{"formula": "near-interfacial V_O defect containing 2 added H atoms, a-Al2O3 on a-SiO2", "case": "z = 1.2 Å into amorphous Al2O3, with z = 0 at interface 1", "xc": "HSE06", "remark": "one site in one model; includes a wider rearrangement of the stack; an unsure charge correction; a lower structure may be missing; not checked against measurements", "binding energy of 2 H relative to free atoms (positive = bound), in charge state +2 before and after [eV]": 4.17, "E_b relative to 2 free H atoms (positive if bound), E_F at midgap of a-Al2O3 [eV]": 4.17}